rhombohedral TiCrC₂ (R3̄m, no. 166) by PET-OMAD-S (machine-learned potential) => atomic volume 8.9 A^3/atom